Simulation summary

At the HSE06 level, Ca2MgNZn [P4/mmm] shows a calculated band gap of 0.00 eV. According to optPBE-vdW, the (11-20) surface of Cd5S3Te2 [R3m] (film thickness 4.3 Å) has an ionization energy of 5.84 eV. According to r2SCAN+rVV10, a sheet of Mo2SSe2Te [Cm] (1 layer) (remark: doubtful: it includes the strain energy of another functional's geometry) has a formation energy of -0.61 eV/atom. At the GAM level, the (11-20) surface of Co4FeNi3 [R3m] (film thickness 6.1 Å) shows a density of states within about 0.2 eV of the Fermi level of 1.273 states/eV per atom, a spin polarisation near the Fermi level of -76.88 % and a largest spin moment on one atom of 3.041 μB. According to vdW-DF-C09, a (010)-oriented film of Cu2GeTe3 (copper germanium telluride) (ca. 13 Å thick, outermost tellurium exchanged for sulfur) has a work function of 4.83 eV. According to PBEsol, Cu3Ni2 [C2/m] has a volume of 10.9 Å³/atom. At the r2SCAN level, a neutral Cu-on-Sn antisite in Cu7Sn [Fm-3m] (32-atom cell) shows a density of states within about 0.4 eV of the Fermi level of 0.281 states/eV per atom. At the PBEsol level, the (010) surface of Cd2MgTe3 [Cc] (film thickness 6.9 Å) shows an electron affinity of 3.55 eV. According to HSEsol, As2CaCu2 [P4/nmm] has a calculated band gap of 0.00 eV. According to vdW-DF, the (110) surface of CuGaHfSc [F-43m] (film thickness 6.9 Å) has a work function of 3.57 eV. According to HSE06, In_Au (5-fold site) in AgAu3Ga4Sr2 [C222] (on 1 of 9 sublattice sites) has a substitution energy of 0.67 eV. According to PET-MAD-S 1.6 (machine-learned potential), the (110) surface of Br2ClIn2K [I4/mmm] (film thickness 12.9 Å) has a surface energy of 0.03 J/m2. At the r2SCAN+SOC level, the (100) surface of NbPd6Pt2 [C2/m] (film thickness 11.1 Å) shows a density of states within about 0.2 eV of the Fermi level of 0.879 states/eV per atom. According to HSE06+D3(BJ), Se_S (site 2 of 7) in S7Sn3TeTi [P3m1] (on 1 of 21 sublattice sites) has a substitution energy of 0.32 eV. At the PBEsol level, Cd2SiGeO6 [R3] (remark: doubtful) shows a hole mass (harmonic mean over directions) of 2.164 m_e. According to N12, Ga3O14SbSi2Sr3 [P321] (remark: doubtful: it includes the strain energy of another functional's geometry) has a formation energy of -2.52 eV/atom.